Simulation summary

Cs-Be-Bi compound CsBe4Bi3 (P4/mmm) / DFT-r2SCAN / Hill shear modulus: 17.53 GPa / E_VRH: 44.64 GPa / second-order elastic constant C11: 81.70 GPa / second-order elastic constant C12: 7.49 GPa / second-order elastic constant C13: 18.51 GPa / second-order elastic constant C33: 47.63 GPa
Fe-Pt-Ni compound Fe2Pt3Ni7 (C2/m) / SevenNet-l3i5 (machine-learned potential) / formation enthalpy: -0.14 eV per atom
brownmillerite Fe2O5Sr2 (Pbcm), +1.6% uniaxial strain along [010] / DFT-HSE06 / total magnetic moment per atom: 1.11 μB per atom
TaRu4Al3 (P4/mmm) / DFT-PBEsol / mean atomic volume: 13.8 Å3/atom
CsGeO6I (P312) / MS2 / calculated smallest valence-to-conduction band gap at the same k-point: 3.501 eV
NbMoW2Ru4Co8 (I4mm), at 2.5 GPa / DFT-r2SCAN / calculated band gap: 0.00 eV
H4CdO2F2 (C2/m), on the lattice of H4NiO2F2 / DFT-HSE06 / calculated smallest valence-to-conduction band gap at the same k-point: 5.872 eV
InSnBi (P-43m) / TM / calculated band gap: 0.00 eV
Pd-Co-In compound Pd2Co3In3 (P-62m) / MGGAC / density of states within about 0.2 eV of the Fermi energy: 0.472 states/eV per atom / electron spin polarization in an energy window around EF: -33.01 % / max. atomic spin moment ms: 1.780 μ_B
V-In compound V5In4 (I4/mmm) / DFT-PBEsol / density of states within about 0.2 eV of the Fermi energy: 0.627 states/eV per atom
Ag2Co2O6Te (C2/m) / r2SCAN+rVV10 / total magnetic moment per atom: 0.55 μB per atom
holmium thallium selenide (HoTlSe2) (R-3m) / DFT-HSE06 / total magnetic moment per atom: 1.00 μB per atom
C7H7FO4 (P-1) / rVV10 / formation enthalpy: -0.67 eV per atom
MgCd2Zn3Te6 (P3m1) / SevenNet-l3i5 (machine-learned potential) (remark: without LO-TO splitting) / highest phonon wavenumber at q = 0 (without LO–TO splitting): 243 cm^-1
magnesium zirconium carbide (MgZr3C2) (P6_3/mmc) / rSCAN / density of states within about 0.4 eV of the Fermi energy: 0.517 states/eV per atom
Nb-Pd-Pt compound NbPd3Pt5 (Imm2) / MACE-MPA-0 (machine-learned potential) / frequency of the lowest Γ-point optical mode (negative values denote imaginary frequencies): 88.21 cm^-1
cesium magnesium copper arsenide (CsMg2Cu2As3) (Pmmm) / DFT-PBEsol / formation enthalpy: -0.30 eV per atom
C2CuK2O6 (Fdd2), at 9 GPa / HLE16 / total magnetic moment per atom: 0.09 μB per atom
Ta-Nb compound Ta2Nb7 (C2/m), at 4 GPa / DFT-PBEsol / density of states within about 0.2 eV of the Fermi energy: 1.378 states/eV per atom
TaTiRu2 (Pmma) / OFR2 / density of states within about 0.2 eV of the Fermi energy: 0.616 states/eV per atom
Ag-Cu compound Ag5Cu3 (P2/m), +0.8% biaxial strain in the (001) plane / DFT-PBEsol / calculated band gap: 0.00 eV
GeSe3Sn2Te (P1), P1 order with 42% unlike pairs / DFT (LDA) (remark: doubtful: it includes the strain energy of another functional's geometry) / formation enthalpy: -0.20 eV per atom
As2CrSe6 (R3) / HSEsol / total magnetic moment per atom: 0.26 μB per atom
C26H12Se8 (P-1), on the lattice of C26H12S8 / rVV10 (remark: doubtful) / harmonic mean of the directional hole effective masses: 0.799 m_0